Computed values

[SevenNet-l3i5 (machine-learned potential)] Sr2CdO3 [Imm2], +1.6% biaxial strain in the (001) plane: volume = 16.9 Å³ per atom
[GGA-PBEsol] orthorhombic Cd3S2Te [No. 36]: volume = 27.5 Å³ per atom
[TPSS] cubic NbIrCuAl intermetallic [No. 216]: volume = 14.6 Å³ per atom
[r²SCAN] trigonal Ca2SeH2 [No. 164]: volume = 18.7 Å³ per atom
[HSEsol] HgGaAlSeTe3 [P1]: volume = 29.9 Å³ per atom
[HISS] MgCdZnSe3 [Cm]: volume = 25.7 Å³ per atom
[GFN1-xTB (tight binding)] rhombohedral ordered Si0.5Ge0.3Sn0.2 [No. 160], P = 4 GPa: volume = 23.4 Å³ per atom
[optPBE-vdW] BeZnTe2 [P3m1]: volume = 26.4 Å³ per atom